Simulation summary

diffusion of Mg along the boundary of a Σ7 (321)[1̄11] symmetric tilt bicrystal of fcc Rh by r²SCAN (remark: this method missed its lab check) → energy of the substitutional Mg above the most stable state of Mg there 0.00 eV, energy of the pair of substitutional Mg and a vacancy on Rh sites above the most stable state of Mg there 0.54 eV, energy of the Mg interstitial or interstitialcy above the most stable state of Mg there 1.52 eV